rev-vdW-DF2 predicts that In3GaGe4O14 in R-3m (remark: doubtful: it includes the strain energy of another functional's geometry) has an energy of mixing from In2Ge2O7 and Ga2Ge2O7 in the Fd-3m structure of -4.779 meV/atom.